First-principles data

At the r2SCAN+D3(BJ)-ATM level, Sr2Ca2Zn2Bi3As [Cm, #8] shows an energy of mixing from SrCaZnAs2 and SrCaZnBi2 in the Cmc21 structure of 8.123 meV/atom.

According to LDA, CsRbTe2 [Pmc21] has a computed smallest direct gap of 1.026 eV.

According to r2SCAN, Pb3SeTe2 [Immm, #71] (using the Ba3SeTe2 cell parameters) (remark: without LO-TO splitting) has a highest zone-center phonon frequency of 76 cm-1.

According to DD-RSH-CAM, NaScAg2Cl6 [R3, #146] (biaxial ε∥ = -0.75%, (0001) plane) has a computed smallest direct gap of 6.283 eV.

At the PET-MAD-S 1.6 (machine-learned potential) level, Sr2Pd [I4/mcm] (remark: without LO-TO splitting) shows a highest zone-center phonon frequency of 137 cm-1.

At the PET-OMat-S+D3(BJ) (machine-learned potential) level, CaZnGeS4 [I-4] shows a lowest optical phonon at the zone centre (negative if imaginary) of 98.04 cm⁻¹.

According to HSE06, Cu2InGaS4 [I-4, #82] (ε_[110] = +0.75%, uniaxial) has a lattice constant c of 10.82 Å, a density of 4.500 g/cm³, a mean distance to the nearest neighbour of 2.331 Å, a shortest distance from In to its first shell of neighbours of 2.471 Å, a longest distance from In to its first shell of neighbours of 2.473 Å and a mean transverse strain of -0.222 %.

According to PBEsol, Ba3SrZn2P2Sb2 [Pm] (remark: doubtful: two programs disagree under PBEsol) has a mean electron effective mass of 0.50 m_e.